First-principles data

rhombohedral InWN3 (R3c)
functional: DD-r2SCANH
calculated band gap: 2.45 eV